First-principles data

When Zn5SeTe4(010) surface (Cm, no. 8) (6.4 Å thin film) is calculated with GGA-PBEsol, the ionization energy is 5.29 eV. When MgScIrNi (F-43m, no. 216) is calculated with GGA-PBEsol, the density of states within about 0.4 eV of the Fermi level is 0.423 states/eV per atom. When an atomically thin sheet of TiMoSe4 (Cm, no. 8) (number of layers: 2) is calculated with r²SCAN+D3(BJ), the mean distance to the nearest neighbour is 2.529 Å, the height between the outermost atoms is 9.658 Å and the mean spacing of the layers is 6.348 Å. We ran r²SCAN on Hf5C4N(100) surface (C2/m, no. 12) (18.7 Å thin film) and found that its work function is 4.12 eV. When the (11-20) surface of CaAuP (P63/mmc) (4.2 Å film) is calculated with AM05 (remark: doubtful: it includes the strain energy of another functional's geometry), the surface energy is 1.09 J/m2. When the point defect Cr_Sn in cubic barium metastannate (Pm-3m, no. 221) (on 1 of 8 sublattice sites) is calculated with r²SCAN, the calculated gap between filled and empty levels is 0.000 eV. When GaAlSe3(11-20) surface (R3c, no. 161) (6.4 Å thin film) is calculated with GGA-PBEsol (remark: doubtful: the cells may differ in a second way, such as a distortion that only some of them made, so their differences needn't come from the stated change), the calculated band gap is 0.79 eV. We ran SCAN+rVV10 on the point defect Cu_Pd (12-fold site) in La3Pd5Si (C2/m, no. 12) (on 1 of 20 sublattice sites) (remark: doubtful: it includes the strain energy of another functional's geometry) and found that its substitution energy is 1.16 eV.